First-principles data

r2SCAN+rVV10 gives the etch step (*O)3Si(OCH3) + HF(g) → (*O)3SiF + CH3OH(g) (HF replacing OCH3) on α-cristobalite SiO2(101) with 4.9 OCH3 per 100 Å² (supercell cross-section 1.63 nm²) a highest occupied energy level of the slab relative to vacuum after the reaction step and removal of any gaseous product of -6.81 eV, an E_LUMO − E_vac of the slab (after the step, any gaseous product desorbed) of -0.60 eV and a change in supercell dipole along the outward surface normal, from the pre-reaction surface to the post-reaction surface free of gaseous products of -0.13 e Å.
DFT-r2SCAN predicts that cubic BN (F-43m) with Sn on 1.56% of the B sites (1.3×10²¹ cm⁻³) (periodic array of neutral dopants, at the undoped r2SCAN lattice) (remark: not checked against measurements) has an average relative change in lattice parameter for an unconstrained cell of 0.741 %, a dopant-induced linear strain normalized to dopant density of 5.57 Å^3 and a calculated band gap change due to dopant-induced lattice strain alone of -0.029 eV.